First-principles data

* atomic H adsorbed on Ru/Si-terminated CsCl-type RuSi(110) precovered with 6.2 N per nm², 0.97 nm² cell: rev-vdW-DF2 (remark: the surface itself rearranges) shortest H–Ru bond length between adsorbate and surface 1.65 Å